Compound; Symmetry; Case; Theory; Remark; Cleaving energy [J/m2]
BiSbTe3; R3m; isolated sheet, 2-layer slab; PBEsol+D3(BJ); doubtful: it includes the strain energy of another functional's geometry; 0.72